First-principles data

At the DFT (r2SCAN) level, D019 GaTi₃ (+1.5% uniaxial strain along [11-20]) (remark: without LO-TO splitting) shows an ω_max(Γ) of 292 cm-1.
At the DFT (r2SCAN) level, Nb₂CN (Pm) (-1% biaxial strain in the (100) plane) shows a volume per atom of 10.9 Å^3/atom.
At the DFT (PBE) level, Fe₃Li₂TeO₈ (P6₃mc) shows a magnetic moment per atom of 0.94 μ_B/atom.
According to SevenNet-l3i5 (machine-learned potential), Zn₅Hg₂S₆Te (R3m) has a stiffness matrix element C44 of 15.57 GPa, a polycrystalline Poisson's ratio ν (Hill average) of 0.358, a polycrystalline P-wave velocity of 3.928 km s⁻¹, a v_t (polycrystal) of 1.848 km s⁻¹ and a Debye temperature Θ_D from the average sound velocity of 216.5 K.
At the PET-OMat-S (machine-learned potential) level, Ga₂YScN₄ (Pm) shows a shear modulus (VRH average) of 38.52 GPa, an E_Hill of 105.4 GPa, a polycrystalline Poisson's ratio ν (Hill average) of 0.369, a polycrystalline P-wave velocity of 6.146 km s⁻¹, a v_t (polycrystal) of 2.803 km s⁻¹ and a Debye temperature Θ_D from the average sound velocity of 390.8 K.
At the PBE+D3 level, SnSSe (P2/m) (+1% uniaxial strain along [001]) shows a strain-induced change in total energy of 0.747 meV atom⁻¹ and an axial stress under uniaxial loading (tensile positive) of 0.968 GPa.
At the DFT (PBEsol) level, AlCu₃ (P4/mmm) (remark: without LO-TO splitting) shows an ω_max(Γ) of 305 cm-1.
According to SevenNet-0 (machine-learned potential), OsNbLi₂Se₆ (R3) (remark: without LO-TO splitting) has an ω_max(Γ) of 295 cm-1.